[r²SCAN] Al₃Au₂Hf₂IrZr [Amm2], Ti-on-Zr substitution, site fraction 1/4: DOS within ~0.4 eV of EF = 0.490 states/eV per atom
[r²SCAN] Hf2Co2Pt2ZnAl [P-4m2]: DOS within ~0.4 eV of EF = 0.246 states/eV per atom, spin polarization near EF = 85.34 %, highest spin moment of any atom = 1.537 Bohr magnetons
[r²SCAN] Ga₅Ti₃ [Pmmm], Ta-on-Ti substitution (next to 8 Ga and 4 Ti), site fraction 1/12: DOS within ~0.4 eV of EF = 0.436 states/eV per atom
[r²SCAN] AlGa₂Pt₄Sr [R3̄m]: DOS within ~0.4 eV of EF = 0.351 states/eV per atom